Calculated properties

crystal, space group, method, magnetization [T], degree of spin polarisation at the Fermi energy [%]
BiTiS3, "Pnma, orthorhombic", r2SCAN+rVV10, 0.11, 94
Eu3UO7, "P-1, triclinic", DFT (r2SCAN), 1.33, 100